First-principles data

Task: estimate the PW91 result for hexagonal ordered W0.5Mo0.5SeTe (P-6m2) (+2.4% (0001) biaxial strain) (remark: doubtful: the gap is so narrow that the bands may be inverted).
Answer: reciprocal of the direction-averaged inverse hole effective mass 0.595 m0

Task: estimate the GGA-PBE result for orthorhombic BaSnZr2O6 (Pmm2) (remark: doubtful).
Answer: reciprocal of the direction-averaged inverse hole effective mass 2.807 m0

Task: estimate the GGA-PBEsol result for orthorhombic LiScHf2O6 (Pmm2) (remark: doubtful).
Answer: reciprocal of the direction-averaged inverse hole effective mass 5.686 m0

Task: estimate the PBE+D2 result for ScGe2SbTe5 (P3m1) (+1% uniaxial strain along [11-20]).
Answer: reciprocal of the direction-averaged inverse hole effective mass 0.117 m0

Q: What does LDA give for YSc2Ga3N6 (C2)?
A: The reciprocal of the direction-averaged inverse hole effective mass is 0.435 m0.

Q: What does GLLB-SC give for γ-Sn3N4 (under 9 GPa) (remark: doubtful)?
A: The reciprocal of the direction-averaged inverse hole effective mass is 1.254 m0.

Q: What does PBE+D3 give for monoclinic InGa3Al2N6 (Cm)?
A: The reciprocal of the direction-averaged inverse hole effective mass is 0.544 m0.

Q: What does GGA-PBE give for rhombohedral Cs4ZrSnI12 (R-3m) (+0.75% (11-20) biaxial strain) (remark: doubtful)?
A: The reciprocal of the direction-averaged inverse hole effective mass is 1.050 m0.

Q: What does GGA-PBEsol give for monoclinic Mg2TiSiO6 (Cm) (with the lattice vectors of Mg2SiGeO6) (remark: doubtful)?
A: The reciprocal of the direction-averaged inverse hole effective mass is 3.774 m0.

Q: What does GGA-PBE give for orthorhombic Sn3HfF10 (Pmmm) (under 6 GPa) (remark: doubtful)?
A: The reciprocal of the direction-averaged inverse hole effective mass is 2.056 m0.

Q: What does rev-vdW-DF2 give for trigonal Pb2Sc2Se5 (P-3m1) (remark: doubtful: the gap is so narrow that the bands may be inverted)?
A: The reciprocal of the direction-averaged inverse hole effective mass is 0.412 m0.

Q: What does GGA-PBEsol give for monoclinic GaB2N2P (Cm) (remark: doubtful)?
A: The reciprocal of the direction-averaged inverse hole effective mass is 0.488 m0.

Task: estimate the GGA-PBE result for tetragonal ordered SrTi0.5Hf0.5O3 (P4/mmm) (remark: doubtful).
Answer: reciprocal of the direction-averaged inverse hole effective mass 1.311 m0

Task: estimate the GGA-PBEsol result for GaAl2B3N6 (Cm) (+1.5% uniaxial strain along [100]).
Answer: reciprocal of the direction-averaged inverse hole effective mass 0.796 m0, strain-induced change in total energy 2.234 meV/atom and uniaxial stress (tension positive) 5.797 GPa

Q: What does GGA-PBE give for YZnGaO4 (R3m) (+1.6% biaxial strain in the (10-10) plane, other dimensions held) (remark: doubtful)?
A: The reciprocal of the direction-averaged inverse hole effective mass is 1.694 m0.

Task: estimate the GGA-PBEsol result for tetragonal Ba2SnTi3O9 (P4/mmm).
Answer: reciprocal of the direction-averaged inverse hole effective mass 1.194 m0

Task: estimate the GGA-PBEsol result for BaSrTi2O6 (P4/mmm) (+2% uniaxial strain along [110]) (remark: doubtful).
Answer: reciprocal of the direction-averaged inverse hole effective mass 1.143 m0

Q: What does r²SCAN give for tetragonal ordered Sn0.5Si0.5O2 (I4_1/amd)?
A: The reciprocal of the direction-averaged inverse hole effective mass is 2.514 m0.

Task: estimate the RPBE result for Mn2P2O7 (P21/c) (+1.6% biaxial strain in the (001) plane, other dimensions held) (remark: not the ground state).
Answer: reciprocal of the direction-averaged inverse hole effective mass 1.562 m0 and highest spin moment of any atom 4.596 μ_B

Q: What does PBE+D3 give for orthorhombic Cs2Au2Br5F (Fmm2)?
A: The reciprocal of the direction-averaged inverse hole effective mass is 0.248 m0.

Task: estimate the GGA-PBEsol result for tetragonal ZrSiO4 (P-4m2) (with the lattice vectors of ZrTiO4).
Answer: reciprocal of the direction-averaged inverse hole effective mass 0.655 m0

Q: What does rev-vdW-DF2 give for MgCdSn2O4 (Pm)?
A: The reciprocal of the direction-averaged inverse hole effective mass is 1.247 m0.

Q: What does GGA-PBE give for a two-dimensional structure of ZrPtS2Se2 (+3% in-plane uniaxial strain perpendicular to the shortest lattice vector) (remark: doubtful)?
A: The reciprocal of the direction-averaged inverse hole effective mass is 0.359 m0.

Task: estimate the PBE+D3(BJ) result for Sr6N2PSb (P4/mmm).
Answer: reciprocal of the direction-averaged inverse hole effective mass 0.246 m0